Computed values

With WC, we obtain for the (001) stannous sulfide surface (space group P212121) (13.9 Å film) (remark: doubtful: it includes the strain energy of another functional's geometry) a surface energy of 0.29 J/m2.
Calculations on the (11-20) Pt7Ni2 surface (space group P-31m) (9.4 Å film) with PET-OMat-S (machine-learned potential) yield a surface energy of 2.01 J/m2.
With HSE03+SOC, we obtain for the (100) BaScAu surface (space group P4/nmm) (12.0 Å film) (remark: doubtful: it includes the strain energy of another functional's geometry) a surface energy of 0.71 J/m2.
With DFT-PBEsol, we obtain for the (100) MgPd8 surface (space group I4/mmm) (8.3 Å film) a surface energy of 2.02 J/m2.
With DFT (LDA), we obtain for the (0001) surface of Pt3In (space group P63/mmc) (4.6 Å film) (remark: doubtful: it includes the strain energy of another functional's geometry) a surface energy of 1.68 J/m2.
With PET-OMat-S (machine-learned potential), we obtain for the (100) surface of YRuO3 (space group Pnma) (5.8 Å film) a surface energy of 1.39 J/m2.
Calculations on the (100) Sc2Zn2Al surface (space group P4/mbm) (10.1 Å film) with AM05 (remark: doubtful: it includes the strain energy of another functional's geometry) yield a surface energy of 1.74 J/m2.
With r2SCAN+SOC, we obtain for the (101) Ta2Ru3Al surface (space group P4/mmm) (11.8 Å film) (remark: doubtful: it includes the strain energy of another functional's geometry) a surface energy of 3.03 J/m2.
With PET-OMat-S (machine-learned potential), we obtain for the (101) surface of MgPd5Ag4 (space group P4/mmm) (9.3 Å film) a surface energy of 1.27 J/m2.
Calculations on the (10-10) surface of Sr2MgS3 (space group P-3m1) (10.5 Å film) with DFT-r2SCAN yield a surface energy of 0.95 J/m2.
With PET-MAD-S 1.6 (machine-learned potential), we obtain for the (001) surface of NaCdAs (space group Pnma) (8.0 Å film) a surface energy of 0.51 J/m2.
Calculations on the (001) surface of TaNb2W8 (space group C2/m) (13.7 Å film) with DFT-PBEsol yield a surface energy of 3.77 J/m2.
With PET-OMAD-S (machine-learned potential), we obtain for the (101) surface of Ca5Mg4Y (space group P4/mmm) (15.2 Å film) a surface energy of 0.64 J/m2.
With DFT-HSE06, we obtain for the (001) SrNi2In2 surface (space group C2/m) (9.6 Å film) (remark: doubtful: it includes the strain energy of another functional's geometry) a surface energy of 1.00 J/m2.
Calculations on the (110) BaPt2Sb2 surface (space group C2/m) (4.8 Å film) with DFT-r2SCAN yield a surface energy of 0.55 J/m2.
Calculations on the (110) surface of Y2PdGa (space group Fm-3m) (12.4 Å film) with rMS-RPBEl (remark: doubtful: it includes the strain energy of another functional's geometry) yield a surface energy of 0.99 J/m2.